Calculated properties

bare W(110) surface versus an amorphous Si₃N₄ surface with 4.3 NH₂ per nm² and 4.3 NH per nm², initial uptake of methoxo(methyl)bis(methylcyclopentadienyl)hafnium after the inhibitor (dimethylamino)trimethylsilane (100 Pa; a full layer wherever it stays), precursor partial pressure 10 Pa by transition-state theory on rev-vdW-DF2//r²SCAN+rVV10 (no better than guessing on published processes) (remark: this method missed its lab check on sticking probabilities; first steps on ideal surfaces, not a film's selectivity; one patch of a glass that a learned potential made; the slab has a lower form; this approach missed its lab check on selectivity; uptake on W(110) is rough) => lg of the substrate-to-substrate uptake rate ratio, W(110) divided by Si₃N₄, T = 150 °C -2.0, lg of the substrate-to-substrate uptake rate ratio, W(110) divided by Si₃N₄, T = 250 °C -1.5, lg of the substrate-to-substrate uptake rate ratio, W(110) divided by Si₃N₄, T = 350 °C -1.2